Calculated properties

ωB97X-D3(BJ) gives gaseous HfCp (name: (cyclopentadienyl)hafnium) a shortest Hf-C distance (center to ligand) of 2.431 Å and a longest Hf-C distance (center to ligand) of 2.537 Å.

PBE0-D3(BJ) predicts that gaseous Hf(MeCp)(OMe)3 has a shortest Hf-C distance (centre to ligand) of 2.510 Å, a longest Hf-C distance (centre to ligand) of 2.534 Å, a Hf-O distance (centre to ligand) of 1.926 Å, an intrinsic atomic orbital charge on the central Hf of 1.49 e and a Bader charge on the central Hf of 2.56 e.